Within GFN1-xTB (tight binding), B4P3As in No. 156 is found to have a mean atomic volume of 12.2 Å^3/atom.